formula	symmetry	case	theory	remark	result
monoclinic ZrO2	P21/c	Co on Zr's site, charge +2, spin 5/2, about C1 symmetry, nucleus: O with 1 Co at 1.99 Å and 3 Zr at 2.22 to 2.67 Å, 1.99 Å from the atom with the most spin	DD-PBE0 on HSE06 geometries	a lower, rearranged state exists; the ground state is unsure	a_iso(¹⁷O) -6.82 MHz; ¹⁷O anisotropic HFCC A_aniso (A∥ = A_iso + 2A_aniso) -3.53 MHz; ¹⁷O quadrupole coupling constant -4.14 MHz; Voronoi spin population of the atom 0.101 electrons
HfZrO4	Pc	W on Hf's site next to interstitial O, polar orthorhombic phase, Hf and Zr in alternate (001) planes, charge +1, spin 1/2, about C1 symmetry, nucleus: O with 1 W at 2.04 Å, 2 Zr at 2.15 to 2.34 Å and 1 Hf at 2.49 Å, 2.57 Å from the atom with the most spin	HSE06	this charge is never the stable one	a_iso(¹⁷O) -3.22 MHz; ¹⁷O anisotropic HFCC A_aniso (A∥ = A_iso + 2A_aniso) -3.02 MHz; ¹⁷O quadrupole coupling constant -2.98 MHz; quadrupole asymmetry parameter 0.28; Voronoi spin population of the atom 0.013 electrons; l = 0 projected spin population in the atom's PAW sphere 0.001 electrons
α-Al₂O₃	#167	Hf–Zn complex (HfAl–ZnAl), charge -1, spin 1/2, about C1 symmetry, nucleus: O with 3 Al at 1.82 to 1.94 Å and 1 Hf at 2.08 Å, 2.08 Å from the atom with the most spin	r2SCAN on HSE06 geometries	in a test radical the isotropic part was over 25% off the all-electron value	a_iso(¹⁷O) -3.09 MHz; ¹⁷O anisotropic HFCC A_aniso (A∥ = A_iso + 2A_aniso) -5.45 MHz
baddeleyite-type HfO₂	-	Al–Sc complex (AlHf–ScHf), charge -1, spin 1/2, about C1 symmetry, nucleus: O with 1 Al at 1.87 Å, 1 Hf at 2.12 Å and 1 Sc at 2.76 Å, with the most spin	DD-PBE0 on HSE06 geometries	this charge is never the stable one	a_iso(¹⁷O) -49.4 MHz; ¹⁷O anisotropic HFCC A_aniso (A∥ = A_iso + 2A_aniso) -96.7 MHz; ¹⁷O quadrupole coupling constant -10.4 MHz; Voronoi spin population of the atom 0.618 electrons
MgO	#225	Na–vacancy complex (NaMg–VMg), charge -1, spin 1, about C2v symmetry, nucleus: O with 5 Mg at 2.02 to 2.07 Å, 3.08 Å from the atom with the most spin, mean of 2 alike	DD-PBE0 on HSE06 geometries	-	a_iso(¹⁷O) -3.97 MHz; ¹⁷O anisotropic HFCC A_aniso (A∥ = A_iso + 2A_aniso) -3.37 MHz; ¹⁷O quadrupole coupling constant 0.90 MHz; Voronoi spin population of the atom 0.043 electrons
HfSiO4	I41/amd	B on Si's site next to F on O's site, charge +1, spin 1/2, about Cs symmetry, nucleus: O with 1 B at 1.43 Å and 2 Hf at 2.38 to 2.50 Å, with the most spin	DD-PBE0 on HSE06 geometries	-	a_iso(¹⁷O) -56.8 MHz; ¹⁷O anisotropic HFCC A_aniso (A∥ = A_iso + 2A_aniso) -126 MHz; ¹⁷O quadrupole coupling constant -12.2 MHz; Voronoi spin population of the atom 0.817 electrons
low quartz (SiO₂)	-	Sn–Cu complex (Sn_Si–Cuᵢ), charge 0, spin 1/2, about C1 symmetry, nucleus: O with 1 Si at 1.61 Å, 1 Cu at 1.97 Å and 1 Sn at 2.10 Å, 2.1 Å from the atom with the most spin	r2SCAN on HSE06 geometries	this charge is never the stable one; in a test radical the isotropic part was over 25% off the all-electron value	a_iso(¹⁷O) -17.1 MHz; ¹⁷O anisotropic HFCC A_aniso (A∥ = A_iso + 2A_aniso) -1.79 MHz
tetragonal SrTiO₃	#140	Os-on-Ti substitution (OsTi), charge +1, spin 3/2, about C1 symmetry, nucleus: O with 2 Ti at 1.88 to 2.03 Å and 2 Sr at 2.68 to 2.70 Å, 4.27 Å from the atom with the most spin, mean of 2 alike	r2SCAN on HSE06 geometries	some of the distortion may be the host's own; in a test radical the isotropic part was over 25% off the all-electron value	a_iso(¹⁷O) -0.46 MHz; ¹⁷O anisotropic HFCC A_aniso (A∥ = A_iso + 2A_aniso) -0.45 MHz
monoclinic Ga₂O₃	-	Fe–Li complex (FeGa–LiGa), charge +1, spin 3, on the Ga site with 4 O at a mean 1.84 Å and the Ga site with 6 O at a mean 2.00 Å, about C1 symmetry, nucleus: O with 2 Ga at 1.82 to 1.96 Å and 1 Fe at 1.97 Å, 1.97 Å from the atom with the most spin	HSE06	-	a_iso(¹⁷O) -12.4 MHz; ¹⁷O anisotropic HFCC A_aniso (A∥ = A_iso + 2A_aniso) -2.00 MHz; ¹⁷O quadrupole coupling constant 4.92 MHz; quadrupole asymmetry parameter 0.51; Voronoi spin population of the atom 0.142 electrons; l = 0 projected spin population in the atom's PAW sphere 0.009 electrons
cubic Y₂O₃	-	Hf–H complex (Hf_Y–Hᵢ), charge +1, spin 1/2, on the Y site with 6 O at a mean 2.28 Å, about C1 symmetry, nucleus: O with 4 Y at 2.24 to 2.33 Å and 1 H at 2.52 Å, 2.52 Å from the atom with the most spin	HSE06	this charge is never the stable one	a_iso(¹⁷O) -13.2 MHz; ¹⁷O anisotropic HFCC A_aniso (A∥ = A_iso + 2A_aniso) -8.76 MHz; ¹⁷O quadrupole coupling constant -1.07 MHz; quadrupole asymmetry parameter 0.44; Voronoi spin population of the atom 0.049 electrons; l = 0 projected spin population in the atom's PAW sphere 0.002 electrons